First-principles data

| Compound | Space group | Case | Method | Result |
|---|---|---|---|---|
| KCu(CO<sub>3</sub>)F | Pmc2<sub>1</sub> | bands: r2scan | constrained RPA (on r²SCAN's bands without spin) | repulsion U in the frontier d bands by constrained RPA 2.9 eV; ratio U/W of the frontier d bands by constrained RPA 1.72; ratio of the cost of moving an electron between two ions to its orbitals' spread by hopping 1.70 |
| K2NiF4-type Sr<sub>2</sub>CrO<sub>4</sub> | - | - | constrained RPA (on PBEsol's bands without spin) | repulsion U in the frontier d bands by constrained RPA 2.9 eV; Hund's coupling J in the frontier d bands by constrained RPA 0.38 eV; ratio U/W of the frontier d bands by constrained RPA 1.34; ratio of the cost of moving an electron between two ions to its orbitals' spread by hopping 1.69 |
| Rb<sub>3</sub>Mn<sub>2</sub>F<sub>9</sub> | C2 | bands: r2scan | constrained RPA (on r²SCAN's bands without spin) | repulsion U in the frontier d bands by constrained RPA 6.1 eV; Hund's coupling J in the frontier d bands by constrained RPA 0.43 eV; ratio U/W of the frontier d bands by constrained RPA 2.61; ratio of the cost of moving an electron between two ions to its orbitals' spread by hopping 12.76 |
| VMoO<sub>5</sub> (vanadyl molybdate) | P4/nmm | - | constrained RPA (on PBEsol's bands without spin) | repulsion U in the frontier d bands by constrained RPA 2.2 eV; ratio U/W of the frontier d bands by constrained RPA 1.53; ratio of the cost of moving an electron between two ions to its orbitals' spread by hopping 1.55 |
| Li6Cu2ZnO6 | C2/m | - | constrained RPA (on PBEsol's bands without spin) | repulsion U in the frontier d bands by constrained RPA 3.4 eV; ratio U/W of the frontier d bands by constrained RPA 3.50; ratio of the cost of moving an electron between two ions to its orbitals' spread by hopping 4.41 |
| CuMoCl<sub>4</sub> | Cmcm | bands: r2scan | constrained RPA (on r²SCAN's bands without spin) | repulsion U in the frontier d bands by constrained RPA 2.2 eV; Hund's coupling J in the frontier d bands by constrained RPA 0.27 eV; ratio U/W of the frontier d bands by constrained RPA 1.43; ratio of the cost of moving an electron between two ions to its orbitals' spread by hopping 2.36 |
| SrCrTeO<sub>6</sub> | C2 | bands: r2scan | constrained RPA (on r²SCAN's bands without spin) | repulsion U in the frontier d bands by constrained RPA 3.8 eV; Hund's coupling J in the frontier d bands by constrained RPA 0.41 eV; ratio U/W of the frontier d bands by constrained RPA 3.97; ratio of the cost of moving an electron between two ions to its orbitals' spread by hopping 6.48 |
| Ra2MnNbO6 | I4/mmm | - | constrained RPA (on PBEsol's bands without spin) | repulsion U in the frontier d bands by constrained RPA 2.5 eV; Hund's coupling J in the frontier d bands by constrained RPA 0.37 eV; ratio U/W of the frontier d bands by constrained RPA 1.61; ratio of the cost of moving an electron between two ions to its orbitals' spread by hopping 4.62 |
| NiI2 | Pnma | - | constrained RPA (on PBEsol's bands without spin) | repulsion U in the frontier d bands by constrained RPA 1.2 eV; Hund's coupling J in the frontier d bands by constrained RPA 0.24 eV; ratio U/W of the frontier d bands by constrained RPA 1.06; ratio of the cost of moving an electron between two ions to its orbitals' spread by hopping 1.14 |
| alpha-diiron trioxide | - | - | constrained RPA (on PBEsol's bands without spin) | repulsion U in the frontier d bands by constrained RPA 4.4 eV; Hund's coupling J in the frontier d bands by constrained RPA 0.52 eV; ratio U/W of the frontier d bands by constrained RPA 1.25; ratio of the cost of moving an electron between two ions to its orbitals' spread by hopping 2.95 |
| CuHCl₂F | Pnma, no. 62 | bands: r2scan | constrained RPA (on r²SCAN's bands without spin) | repulsion U in the frontier d bands by constrained RPA 2.7 eV; ratio U/W of the frontier d bands by constrained RPA 4.96; ratio of the cost of moving an electron between two ions to its orbitals' spread by hopping 6.15 |
| VO(OH)<sub>2</sub> (oxovanadium(IV) hydroxide) | C2/c | bands: r2scan | constrained RPA (on r²SCAN's bands without spin) | repulsion U in the frontier d bands by constrained RPA 4.8 eV; Hund's coupling J in the frontier d bands by constrained RPA 0.44 eV; ratio U/W of the frontier d bands by constrained RPA 2.18; ratio of the cost of moving an electron between two ions to its orbitals' spread by hopping 3.97 |
| CuAsF<sub>5</sub> | P2<sub>1</sub> | - | constrained RPA (on PBEsol's bands without spin) | repulsion U in the frontier d bands by constrained RPA 3.9 eV; ratio U/W of the frontier d bands by constrained RPA 3.06; ratio of the cost of moving an electron between two ions to its orbitals' spread by hopping 2.91 |